Pt2CuSn in #139; DFT-r2SCAN; net magnetization 0.00 μ_B/atom
B32 LiIn; r2SCAN+rVV10; net magnetization 0.00 μ_B/atom